DFT results

- Zr4Pt4PbGeSn2 (Cm): HSE06 (remark: doubtful: it includes the strain energy of another functional's geometry) excess enthalpy over a mechanical mixture of R3m Zr₂Pt₂GeSn and R3m Zr₂Pt₂PbSn 3.390 meV/atom